At the r²SCAN+rVV10 level, Y-substituted wurtzite Al₀.₈₃Sc₀.₁₇N (2.08% cation-site substitution) (σ = 0, single SQS configuration, Al₃₉Sc₈YN₄₈) (remark: this method missed its lab check) shows a thickness-extensional coupling factor squared, k_t² of 12.2 %.
According to rev-vdW-DF2, CH₃CH₂CH₃ on Al/Rh-terminated RhAl(110) (remark: this method missed its lab check on binding energies) has a harmonic Gibbs free energy of adsorption at 10 Pa and 200 °C of 0.70 eV, a harmonic Gibbs free energy of adsorption at 10 Pa and 300 °C of 0.92 eV and a harmonic Gibbs free energy of adsorption at 10 Pa and 400 °C of 1.13 eV.
According to r²SCAN+rVV10, the polar Pca2₁ phase of ZrO₂ with 12.5 cat.% Ta and N on 6.25% of anion sites (zero stress, single Zr₂₈Ta₄O₆₀N₄ SQS, homogeneous polarization switching via the tetragonal phase) (remark: not checked against measurements) has a polarization reversal barrier of 47.1 meV per formula unit, a ΔE(reversed − initial), same dopant site occupancy of 1.1 meV per formula unit and a ferroelectric polarization Ps along c, half of the total reversal 2P_s of 53.9 μC cm⁻².
At the BEEF-vdW on rescaled rev-vdW-DF2 geometries level, substitutional As at the Ni site 0.5 Å below the Ni/Si-terminated NiSi(111) surface (arsenic atom shifts off its nominal site on relaxing, crystal axes b < a < c) (remark: the same calculation in rev-vdW-DF2 missed its lab check on pure metals; reference state: metastable, as a structure with a displaced host atom lies over 1 eV lower) shows an energy of the impurity at this site relative to the same kind of site 4.0 Å deep (negative means more stable here) of -2.50 eV.
According to DD-RSH-CAM, a substitutional Ga impurity at the Sn site in romarchite (SnO) has a d_min(Ga–O), q = +1 of 1.90 Å, a gallium displacement from the lattice site in the +1 charge state of 0.63 Å, a d_min(Ga–O), q = 0 of 2.02 Å, a gallium displacement from the lattice site in the 0 charge state of 0.29 Å, a d_min(Ga–O), q = -1 of 2.20 Å and a gallium displacement from the lattice site in the -1 charge state of 0.01 Å.
At the r²SCAN + Boltzmann transport level, Mo/Si-terminated A15 Mo3Si(100) roughened by a half-monolayer strip of its own atoms between two straight steps (step-step distance approx. 14.7 Å, in-plane cell area 143 Å²) (remark: this method missed its lab check on pure metals) shows a non-specularity 1 − p of electron scattering (0 if specular) of 0.509, a resistivity increase due to surface scattering times film thickness, per surface, for thick films, averaged over the direction of current flow of 10.15 μΩ cm nm, a surface-induced resistivity increment times thickness, Δρs·d, per surface (thick film, step-parallel transport along [010]) of 4.03 μΩ cm nm and a per-surface coefficient of the 1/thickness term in thick-film resistivity along [001], across the steps of 16.15 μΩ cm nm.
According to rev-vdW-DF2, the band of the wag of CH2 bonded to C and N (mixed with the umbrella of CH3 bonded to C; 3 modes per cell) at the reacting site after the step Si-H* + Hf(NEtMe)4 → Si-Hf(NEtMe)3* + HNEtMe on Si(100)-(2×1), with one H on each dimer atom (1.2 nm² cell) (remark: the product may have lower forms) has an intensity-weighted band centre (harmonic) of 1327 cm⁻¹.
At the r²SCAN+rVV10 level, an unsupported ultrathin film of rutile-phase SnO₂ (P42/mnm) consisting of 3 cation planes parallel to (001) (uncovered surfaces) (remark: not checked against measurements) shows a γ_surf (mean of both faces) of 2.49 J/m², an energy relative to bulk rutile (P42/mnm) of 2338.4 meV per cation and an absolute vacuum-level difference between the two surfaces of 0.00 eV.